compound	system	functional	remark	segregation energy from a substitutional site in bulk NiSi2 (negative if bound) (most stable site) [eV]
P on a Si site at the Σ5 (210)[001] symmetric tilt grain boundary of CaF2-type NiSi2	one segregated atom for every 1.30 nm² of boundary	DFT (r2SCAN)	not checked against measurements	-0.85